| crystal | case | functional | remark | I_IR per cell (in-plane, x + y) [km/mol] |
|---|---|---|---|---|
| SiO₂(101) (α-cristobalite, 4.9 single silanols/nm²) | band of the free O-H stretch of hydrogen-bonded OH2 bonded to Mg (one mode per cell) at the reacting site before the step Mg-O-H* + Hf(NMe2)4 → Mg-O-Hf(NMe2)3* + HNMe2 (earlier: MgCp2 binds at O-H and loses Cp as CpH, then H2O replaces the grafted group's Cp with OH, releasing CpH), 1.6 nm² cell | DFT (PBEsol) | not checked against measurements; other bonds also changed, which the equation doesn't show; rough, from few k-points | 71 |